SevenNet-l3i5+D3(BJ) (machine-learned potential) run on tetragonal Sc2Sr2O5 (P4/mmm) finished: enthalpy of formation = -3.2 eV atom⁻¹
PET-OMat-S (machine-learned potential) run on cubic Co2TaMg (Fm-3m) finished: enthalpy of formation = -0.1 eV atom⁻¹
MACE-MPA-0 (machine-learned potential) run on monoclinic CdSn2Pb3Te6 (C2/m) finished: enthalpy of formation = -0.4 eV atom⁻¹
MS-PBEl run on orthorhombic HfMn2TeO8 (Cmmm) finished: enthalpy of formation = -1.9 eV atom⁻¹
BEEF-vdW run on triclinic FeMo2Te4 (P-1) (remark: doubtful: it includes the strain energy of another functional's geometry) finished: enthalpy of formation = -0.2 eV atom⁻¹
rSCAN run on rhombohedral ZnPbTe2 (R3m) (remark: doubtful: it includes the strain energy of another functional's geometry) finished: enthalpy of formation = -0.3 eV atom⁻¹
PET-OMAD-S (machine-learned potential) run on Sn2Cd2SeTe3 (R-3m) finished: enthalpy of formation = -0.3 eV atom⁻¹
RPA@PBEsol run on TiMnCo4 (F-43m) (remark: doubtful: it includes the strain energy of another functional's geometry) finished: enthalpy of formation = -0.2 eV atom⁻¹
SevenNet-l3i5 (machine-learned potential) run on Mn3Co4Sn (P4/mmm) finished: enthalpy of formation = 0.0 eV atom⁻¹
rev-vdW-DF2 run on ordered GaSbS0.5Te2.5, 2D sheet (remark: doubtful: it includes the strain energy of another functional's geometry) finished: enthalpy of formation = -0.1 eV atom⁻¹
MACE-MPA-0 (machine-learned potential) run on trigonal Sn3Ag2Ni (P3m1) finished: enthalpy of formation = 0.1 eV atom⁻¹
optB88-vdW run on triclinic ordered Cd0.25Hg0.5Zn0.25S (P1) (remark: doubtful: it includes the strain energy of another functional's geometry) finished: enthalpy of formation = -0.6 eV atom⁻¹
N12 run on RuPd4CoSi3 (Amm2) finished: enthalpy of formation = -0.7 eV atom⁻¹
HSE06 run on monoclinic Bi2HgO4 (C2/m) finished: enthalpy of formation = -0.8 eV atom⁻¹
HSE06 run on La2Rh4Si4ON (P4/mmm) (remark: doubtful: it includes the strain energy of another functional's geometry) finished: enthalpy of formation = -1.5 eV atom⁻¹
r2SCAN run on orthorhombic SnPb2S3 (Pmmn) finished: enthalpy of formation = -0.6 eV atom⁻¹
TM run on CrPt5 (P4/mmm) finished: enthalpy of formation = -0.1 eV atom⁻¹
MACE-MPA-0 (machine-learned potential) run on UCo2P2 (P4/nmm) finished: enthalpy of formation = -0.8 eV atom⁻¹
PBEsol run on orthorhombic NiPtMoNb (Pmmm) finished: enthalpy of formation = -0.3 eV atom⁻¹
r2SCAN run on tetragonal Cd3Pb2SeTe4 (I4mm) finished: enthalpy of formation = -0.4 eV atom⁻¹
mBEEF run on tetragonal GaCo4Fe3 (P4/mmm) (remark: doubtful: it includes the strain energy of another functional's geometry) finished: enthalpy of formation = -0.3 eV atom⁻¹
PBEsol run on tetragonal SnCdO2 (I-42d) finished: enthalpy of formation = -1.0 eV atom⁻¹
r2SCAN run on tetragonal RbF5 (I41/amd) finished: enthalpy of formation = -1.0 eV atom⁻¹
PBEsol run on hexagonal SnCe (P63/mmc) finished: enthalpy of formation = -0.2 eV atom⁻¹